Calculated properties

formula & case & functional & remark & result \\
\hline
F on S's site in free-standing monolayer MoSSe (Janus 2H) & - & hybrid DFT (HSE06) & such sites, shapes and spins missed their lab check & M_tot (spin only, q = +1) 0.0 μ_B; minimum F–Mo distance for defect charge +1 2.21 Å; Bader net charge on fluorine in charge state +1 -0.73 e; M_tot (spin only, q = 0) 1 μ_B; minimum F–Mo distance for defect charge 0 2.14 Å; Bader net charge on fluorine in charge state 0 -0.74 e \\
B_C–H complex near the SiO2/4H-SiC(11-20) interface & distance 2.2 Å from interface 1 into 4H-SiC & hybrid DFT (HSE06) & one site in one model & total spin moment in charge state 0 0.00 μ_B \\
interfacial N dangling bond backed by two Si and one Ga, with F added, in Si3N4 on the polar faces of Al0.25Ga0.75N & within amorphous Si3N4, 1.4 Å from interface 1 (Al0.25Ga0.75N (0001), metal face, against Si3N4) & hybrid DFT (HSE06) & one site in one model; the passivant doesn't stay bonded at the defect; the defect moves or rebonds away from this site & total spin moment in charge state -1 1 μ_B; shortest bond length of the F atom, to Si, charge state -1 1.613 Å; intrinsic atomic orbital (IAO) partial charge of F in charge state -1 -0.56 e; Hirshfeld spin on the main spin-bearing atom, N, q = -1 0.75 μ_B \\
In_P near the interface of pseudomorphic In0.5Ga0.5As on InP(001) & in InP, 8.1 Å from interface 1, bonded to 4 In atoms & hybrid DFT (HSE06) & one site in one model & total spin moment in charge state +2 0.00 μ_B; distance from the In atom to its nearest bonded neighbour, In, charge state +2 2.732 Å; intrinsic atomic orbital (IAO) partial charge of In in charge state +2 0.13 e \\
N on O's site with added H near the interface of amorphous Al2O3 on amorphous InGa3Zn2O8 & 6.3 Å into the amorphous InGa3Zn2O8 from interface 1 & hybrid DFT (HSE06) & one site in one model & total spin moment in charge state 0 0.00 μ_B \\
O vacancy with 2 N in place of 2 O beside it near the interface of amorphous Al2O3 on ZnO(11-20) & z = 0.5 Å into amorphous Al2O3, with z = 0 at interface 1 & hybrid DFT (HSE06) & one site in one model & total spin moment in charge state +2 0.00 μ_B \\
interstitial O near the a-La2O3/a-SiO2 interface & amorphous La2O3 layer, 1.8 Å away from interface 1, bonded to 4 lanthanum atom(s) when the charge is +2 and 4 when it is -2 & hybrid DFT (HSE06) & one site in one model; the defect moves or rebonds away from this site & total spin moment in charge state 0 0.00 μ_B; shortest bond length of the O atom, to La, charge state 0 2.249 Å; intrinsic atomic orbital (IAO) partial charge of O in charge state 0 -0.74 e \\
one P atom on free-standing single-layer 1H-WSe2 with an opposite-face Se divacancy of minimal separation & at the maximum of the minimum-energy path through the sheet & RPBE-D3(0) on r²SCAN+rVV10 geometries & bonds of the sheet break open & M_tot (spin) 1 μ_B \\
interstitial O near the interface of amorphous Al2O3 on bixbyite In2O3(001) & 2.7 Å into the amorphous Al2O3 from interface 2, bonded to 1 Al + 1 In + 1 O at charge +2, bonded to 2 Al + 2 In at charge -2 & hybrid DFT (HSE06) & one site in one model; the defect moves or rebonds away from this site; its depth differs with its charge & total spin moment in charge state -2 0.00 μ_B; shortest bond length of the O atom, to Al, charge state -2 1.833 Å; intrinsic atomic orbital (IAO) partial charge of O in charge state -2 -0.87 e \\
O vacancy with added H near the interface of orthorhombic Hf0.5Zr0.5O2(100) on amorphous SiO2 & 1.8 Å from interface 2, on the orthorhombic Hf0.5Zr0.5O2 side & hybrid DFT (HSE06) & one site in one model & total spin moment in charge state -1 0.00 μ_B; shortest bond length of the H atom, to Zr, charge state -1 2.053 Å; intrinsic atomic orbital (IAO) partial charge of H in charge state -1 -0.24 e \\
P on Si's site with added H near the SiO2/Si(001) interface, model 3 & Si side of interface 1, d = 0.3 Å & hybrid DFT (HSE06) & one site in one model & total spin moment in charge state +1 1 μ_B; Hirshfeld spin on the main spin-bearing atom, Si, q = +1 0.49 μ_B \\
N-on-O substitution near the SiO2/polar GaN interfaces & a-SiO2/GaN(0001) Ga-face, interface 1, 1.3 Å into the a-SiO2, site bonded to 1 Ga and 1 Si & hybrid DFT (HSE06) & one site in one model & total spin moment in charge state +2 1 μ_B; distance from the N atom to its nearest bonded neighbour, N, charge state +2 1.150 Å; intrinsic atomic orbital (IAO) partial charge of N in charge state +2 -0.07 e; Hirshfeld spin on the main spin-bearing atom, N, q = +2 0.36 μ_B \\